Simulation summary

Q: What does LDA give for FePt2Ge (No. 225)?
A: The formation enthalpy is -0.06 eV/atom.